At the LDA level, AlZnTi [P6_3/mmc] (uniaxially strained by +2% along [1-100]) (remark: doubtful) shows a density of states within about 0.2 eV of the Fermi energy of 0.505 states/eV per atom. According to r2SCAN, Ca2CdPSb [Cmc21] has a hole effective mass m_h* harmonically averaged over directions of 0.460 mₑ. According to r2SCAN, MgPbSeTe [Pmn2_1] has a θ_D^el of 158.9 K. According to LDA, Ge2As2Te5 [P-3m1] (+1.5% axial strain along [0001] at fixed cross-section) has a theoretical band-gap energy of 0.36 eV. At the r2SCAN level, Sn2NiCoIn2 [R3m] (biaxially strained by +0.8% in the (11-20) plane) shows a theoretical band-gap energy of 0.00 eV. At the r2SCAN level, Y3Si2C2 [I4/mmm] (on the lattice of U3Si2C2) shows a density of states within about 0.2 eV of the Fermi energy of 0.573 states/eV per atom. According to r2SCAN, ScY4LaO9 [Cm] has an average electron effective mass of 1.26 mₑ. According to HSE06, MgSr2BaSb2O [I4mm] has an average electron effective mass of 0.14 mₑ. According to OFR2, Pd10SeS7 [P1] has a density of states within about 0.4 eV of the Fermi energy of 0.439 states/eV per atom. At the SG4 level, SnNi2Sr2Si3 [Cm] (uniaxially strained by +1.5% along [100]) shows a theoretical band-gap energy of 0.00 eV. According to r2SCAN, PbAu3La4 [Pmm2] has a density of states within about 0.2 eV of the Fermi energy of 0.918 states/eV per atom, a G_H of 15.47 GPa, a VRH-averaged elastic modulus E of 42.91 GPa, a VRH Poisson's ratio of 0.387, a polycrystalline longitudinal elastic wave velocity v_l of 2.961 km/s and a v_t (polycrystal) of 1.272 km/s. According to HSE06, Ga4InAlPd2La2 [Pmm2] has an atomic volume of 20.9 Å³ per atom. At the vdW-DF3-opt2 level, CuRu5W2 [Amm2] shows a density of states within about 0.2 eV of the Fermi energy of 0.810 states/eV per atom. At the rev-vdW-DF2 level, VW3S7Te [P3m1] (↑↓↑↓ spin stacking of (10-10) planes) shows a density of states within about 0.4 eV of the Fermi energy of 0.260 states/eV per atom, a maximum local spin moment of 0.001 μB and an energy difference E − E_FM (reference initialized as FM) of 48.70 meV per V atom. According to r2SCAN, Al3CuRh [I4mm] has a theoretical band-gap energy of 0.00 eV. According to TM, Pt5SSe4Te5 [P3m1] has a density of states within about 0.4 eV of the Fermi energy of 0.370 states/eV per atom. At the LDA level, C6H8N2O2 [P2_1/c] (remark: doubtful: it relaxed to a cell whose proportions differ from the given one's by over 8%) shows a hole effective mass m_h* harmonically averaged over directions of 2.483 mₑ. At the BLYP level, Cu5Hg [P-62m] shows a heat of formation of 0.01 eV atom⁻¹. According to r2SCAN, SnTi3O8 [P2] (+1.5% axial strain along [100] at fixed cross-section) has a hole effective mass m_h* harmonically averaged over directions of 2.346 mₑ, a ΔE vs. the undeformed cell of 2.268 meV atom⁻¹ and a σ_uniaxial (tensile > 0) of 4.887 GPa. At the r2SCAN level, Ir2PtCoGe2Si6 [Pm] (biaxially strained by -1% in the (001) plane) shows an atomic volume of 15.1 Å³ per atom. According to MS-B86bl, Pd4Mn2SiGe [Amm2] (ferromagnetic order) has a density of states within about 0.4 eV of the Fermi energy of 0.340 states/eV per atom, a spin polarisation in the vicinity of the Fermi level of -10.16 % and a maximum local spin moment of 4.033 μB. According to PBEsol, Mn2GaS4 [Fd-3m] (remark: not the ground state) has a density of states within about 0.4 eV of the Fermi energy of 0.688 states/eV per atom, a spin polarisation in the vicinity of the Fermi level of 8.57 %, a second-order elastic constant C44 of 37.99 GPa, a maximum local spin moment of 3.541 μB, a VRH Poisson's ratio of -0.582 and a polycrystalline longitudinal elastic wave velocity v_l of 3.006 km/s. At the BEEF-vdW level, Zn2BaCs2Te4 [C2/m] shows a heat of formation of -1.03 eV atom⁻¹. According to r2SCAN, AuIn2BiSe2 [I-4m2] has a density ρ of 7.067 g cm⁻³, an average distance from each atom to its closest neighbor of 2.687 Å, a lattice parameter a of 4.501 Å and an avg. NN distance at the Au site (4 neighbors) of 2.623 Å.